Computed values

Formula & Functional & Remark & Activation enthalpy at 298 K (from separated reactants, singlet path) [kJ/mol] \\
\hline
vapor-phase ligand metathesis of Mo(CH2CHCH2)4 with SiH2Cl2 giving Mo(CH2CHCH2)3Cl and SiH2ClCH2CHCH2 & PW6B95-D3(BJ)//ωB97X-D3(BJ) & not checked against measurements; part of the path wasn't followed, so the barrier may be higher & 118.9 \\
gas-phase formation of MoOClF3 and HCl from MoOCl2F2 and HF by protonolysis & CCSD(T)//ωB97X-D3(BJ) & the same calculation in ωB97M-V missed its lab check on activation energies; its basis overbinds saddles with such heavy atoms, so the barrier is probably too low & 23.5 \\